MACE-MPA-0 (machine-learned potential) gives a neutral Rh-on-B antisite defect in anti-NiAs-type RhB (B-rich limit, 32-atom supercell) a defect formation energy of 4.56 eV.